First-principles data

| crystal | case | functional | Bader atomic charge q(Mo) in the electronic ground state [e] | Bader atomic charge q(Mo) in the core-hole final state, hole charge counted [e] |
|---|---|---|---|---|
| bare Mo(110) | surface Mo atom (bonded to 10 Mo, and to O of the adsorbate; level with the adsorbate-free surface's top heavy atom; one of 3 alike) beside intact adsorbed CF3COOH, coverage 0.89 per nm² | r2SCAN on r2SCAN+rVV10 geometries | 0.23 | -0.20 |